compound  space group  case  theory  remark  result
the reaction CH2N* → CH2* + N* on Ir(111)  -  -  RPBE//rev-vdW-DF2  -  activation energy from the adsorbed reactant 1.56 eV
a-InGaZnO (In:Ga:Zn = 4:2:3)  -  In atom (bonded to 4 O and 1 H; to 5 O without the defect; 2.00 Å from the defect) at an O vacancy holding one H (charge +1; as H on metal; the missing O was bonded to 1 In, 1 Ga and 1 Zn; nearest metals Ga at 1.8 Å, In at 2.1 Å, Zn at 2.4 Å, In at 3.2 Å and Zn at 3.3 Å)  HSE06 on r²SCAN geometries  such values missed their lab check, which had only other elements; a learned potential made the glass  ¹¹⁵In quadrupole coupling C_Q (eQV_zz/h) 129 MHz
amorphous HfO2 with 6.7 OH per nm²  -  full inhibitor layer of (diethylamino)trimethylsilane (bound by SiMe3(NEt2) + H* → SiC3H9* + C4H11N), 1.19 nm² cell, 2.5 molecules per nm²  r²SCAN+rVV10  this method missed its lab check on layers' densities and losses; one patch of a glass that a learned potential made  average ΔE of reaction per molecule -0.99 eV; reaction energy of putting back the most weakly held molecule -0.81 eV
clean Au(111)  -  ordered monolayer of the thiol C8H18S (R-SH → RS* + ½ H2, R = octyl), 4.58 molecules per nm², 1 per cell  rev-vdW-DF2  not checked against measurements; without the herringbone reconstruction  WF of the uncoated surface 5.44 eV
RuOI2 → RuOI + I (gas phase)  -  -  r²SCAN-D4//ωB97X-D3(BJ)  not checked against measurements; a ground state's spin is unsure  BDE(0 K) 2.54 eV
isolated neutral Ba–Bi atom pair  -  lowest electronic state found, spin-unrestricted  scalar-relativistic r²SCAN  -  net number of unpaired spins at a separation of 1 Å 1; net number of unpaired spins at a separation of 1.1 Å 1; net number of unpaired spins at a separation of 1.2 Å 1; net number of unpaired spins at a separation of 1.3 Å 1; net number of unpaired spins at a separation of 1.4 Å 1; net number of unpaired spins at a separation of 1.5 Å 1
hexagonal GaN  P6_3mc  Fe_Ga at an a-type edge threading dislocation, Burgers vector 1/3⟨11-20⟩, line along [0001], glide plane (1-100), core structure: 5/7 ring, one defect per 10.4 Å of line  DFT-r2SCAN  -  nearest-neighbor distance of Fe in bulk, q = 0 1.97 Å; Löwdin charge of Fe in the bulk, charge state 0 1.57 e; Hirshfeld-projected atomic moment of iron in the bulk for defect charge 0 3.91 μ_B; ΔV_rel (bulk, q = 0) 0.9 Å³
Au adatom on free-standing 1L 1H-WS2 with a WS6 nanopore (one W and all six S bonded to it absent)  -  -  rev-vdW-DF2 on r²SCAN+rVV10 geometries  the same calculation in r2SCAN+rVV10 missed its lab check; the empty opening is metastable  Eb at the lowest-energy site, relative to the free atom (positive = bound) 6.10 eV; relative energy of the deepest site (zero: adatom on pristine sheet) -5.28 eV
amorphous Al2O3/amorphous InGaZnO4 heterostructure  -  Ga atom (bonded to 4 O at 1.81 to 1.90 Å; 4.0 Å into the amorphous InGaZnO4 from the interface) in a stack  r²SCAN ΔSCF on HSE06 geometries  atoms' shifts narrowly missed their lab check; one small model of the interface  gallium 2p binding energy minus its average over the interior of the amorphous InGaZnO4 layer 0.18 eV
MnI3 → MnI2 + I (gas phase)  -  -  r²SCAN-D4//ωB97X-D3(BJ)  not checked against measurements  BDE(0 K) 1.01 eV
bare buckled-dimer Si(100)-p(2×2) surface  -  band of the antisymmetric Si-C stretch of CH3 bonded to Si (mixed with the rock of CH3 bonded to Si; one mode per cell) at the reacting site after the step SiMe3(NMe2) → SiMe3* + NMe2*, 1.2 nm² cell  DFT-PBEsol  the product may have lower forms  mean length of the bonds involved in the stretch 1.880 Å
amorphous InGaO_x (In/Ga = 3/1)  -  O atom (bonded to 2 In and 1 Ga at 1.84 to 2.16 Å), defect-free, quenched sample 3  r²SCAN with semicore states  such values missed their lab check; a learned potential made the glass  C_Q(¹⁷O) 5.28 MHz
In-doped tetragonal (P42/nmc) ZrO2 with In on 6.25% of cation sites and compensating vacancies on 1.56% of O sites  -  clamped to the polar phase's (001) plane at -2% biaxial strain, in its own lowest orientation, one quasi-random Zr30In2O63 cell  DFT (LDA)  the same calculation in r2SCAN+rVV10 missed its lab check  mean strain-clamped static permittivity, electronic plus ionic 34.4; clamped out-of-plane static dielectric constant with the c axis lying in the film plane 43.4; minimum principal value of the static relative permittivity tensor at fixed strain 21.0; middle principal static relative permittivity at fixed strain 38.7; largest principal low-frequency dielectric constant, clamped (fixed strain) 43.6
SiH(GeH3)2-H + HO2⁻ reaction (Si-H oxidation in water, cluster model of SiGe)  -  3 further explicit waters, etchant at 1 mol/L, multistep oxidation  LC-ωPBE-D3(BJ)/SMD//B3LYP-D4  this method missed its lab check; the change with temperature is unreliable  log10(k_Eyring/s⁻¹) per bond at 80 °C with 1 mol/L etchant -5.3
bare Ru(0001)  -  O atom (bonded to C and Hf, and to Ru of the surface; one of 3 alike) of intact adsorbed Hf(OMe)4, coverage 0.99 per nm²  RPBE ΔSCF on r²SCAN+rVV10 geometries  its lab check passed, but had no case like this  binding energy of the O 1s photoemission line (zero at the Fermi level, calibrated using one measured line) 531.12 eV
Ge-H bond oxidation by H2O2 in water (SiGe cluster model GeH(SiH3)(OH)-H)  -  3 further explicit waters, etchant at 1 mol/L, one-step oxidation  ωB97M-V/SMD//B3LYP-D4  this method missed its lab check; B3LYP-D4 and ωB97M-V disagree, so the saddle may be misplaced; probably too high, as this functional overestimates saddles with a long O-O bond; ωB97M-V's barriers for Ge and SiGe are far above those from measured etch rates  gas-phase electronic energy component of the Gibbs free energy of activation at 25 °C 58.7 kJ/mol; solvation part of ΔG_act (continuum model, T = 25 °C) 56.2 kJ/mol; zero-point vibrational energy (ZPVE) contribution to the Gibbs energy of activation at 25 °C -3.6 kJ/mol; thermal enthalpy term ΔH‡_therm of the Gibbs energy of activation at 25 °C -0.4 kJ/mol; entropy correction (-TΔS) to the Gibbs activation energy at 25 °C 51.4 kJ/mol
clean W(110)  -  reaction Si(nBu)(OH)3 → Si(nBu)(OH)2* + OH* (Si(nBu)(OH)3 = butyltrihydroxysilane), 1.13 nm² cell  rev-vdW-DF2//r²SCAN+rVV10  r2SCAN+rVV10 missed its lab check on barriers  transition-state level, with the zero of energy at the separated reactants -1.66 eV
MgO  -  Mg-site Be, neutral, Be relaxed off the site, 1e20 defects/cm³  HSE06 (partly with r²SCAN force constants) + T-matrix and Boltzmann transport  the same calculation in r2SCAN missed its lab check  κph at T = 200 K 68.0 W/(m·K); κph at T = 400 K 33.4 W/(m·K); κph at T = 600 K 21.8 W/(m·K)
SiMe3(NMe2) adsorbed on amorphous SiO2 with 2.1 OSiMe3 and 2.1 OH per nm²  -  coverage 0.69 per nm², intact  ωB97M-V//r²SCAN+rVV10  not checked against measurements; one small patch, and a learned potential made the glass; the surface is metastable, as it has a lower form  adsorbate binding energy Eb (more negative = stronger binding) -0.67 eV
rutile-type TiO2 with 4 substitutional Al on the Ti sublattice and 2 vacancies on the O sublattice per 12-formula-unit cell  -  one quasi-random cell, stress-free, space group Pm, the ideal rutile cell's axes a ≤ b  DFT (LDA)  not checked against measurements; undoped rutile TiO2 comes out much too soft; includes local shifts around the defects  avg. Ti polar shift ∥ a 0.024 Å; average Ti polar off-centering along b 0.024 Å; average Ti polar off-centering along c 0.042 Å; ionic polarization calculated from formal charges 4.1 μC/cm²
amorphous AlOF  -  reaction Al* + 3 F* + 3 Si(CH3)3(OCH3)(g) → Al vacancy + Al(OCH3)3(g) + 3 SiF(CH3)3(g) at a top Al atom (originally bonded to 4 F and 2 O), in a rebuilt form of the surface, 1.39 nm² cell  rev-vdW-DF2//r²SCAN+rVV10  r2SCAN+rVV10 missed its lab check on which materials etch; one site of one small amorphous model  overall reaction energy per removed atom 4.65 eV
gas-phase dissociation tBuNH2 → (CH3)2CNH2 + CH3  -  parent molecule: tert-butylamine  B2GP-PLYP-D3(BJ)//ωB97X-D3(BJ)  not checked against measurements  BDE(0 K) 3.33 eV
CHC* -> CH* + C* at the Si-terminated tetragonal WSi2 (112) surface  -  -  harmonic transition-state theory on optB88-vdW//rev-vdW-DF2  the same calculation in rev-vdW-DF2 missed its lab check on barriers; a much lower path may exist  log10 of the forward rate constant in s⁻¹ at 200 °C -7.2; log10 of the forward rate constant in s⁻¹ at 300 °C -3.6; log10 of the forward rate constant in s⁻¹ at 400 °C -1.0
gas-phase reaction Ti(SH)4 → Ti(SH)3 + SH  -  -  PBE0-D3(BJ)  -  interatomic distance from titanium to the sulfur atom of the leaving ligand in the reactant 2.269 Å; sum of Wiberg-Mayer bond orders to the leaving ligand 1.10; relaxed force constant of the breaking bond 204 N/m; Σq_Bader over the atoms of the leaving ligand, reactant state -0.47 e; vertical bond dissociation energy, electronic energy only 326 kJ/mol